DFT results

(010) Sr$_{2}$Ga$_{2}$Al surface [C2/m], 9.2 Å film by PBEsol -> mean distance to the nearest neighbour 2.866 Å, distance between the film's outermost nuclei 7.133 Å, shortest distance between two atoms 2.488 Å
(010) RaS$_{2}$ surface [C2/c], 9.6 Å film by PBEsol -> mean distance to the nearest neighbour 2.448 Å, distance between the film's outermost nuclei 7.413 Å, shortest distance between two atoms 2.081 Å